Computed values

Task: estimate the r2SCAN+U result for CaMnGe2O7 (C2).
Answer: volume magnetization μ<sub>0M</sub> 0.27 T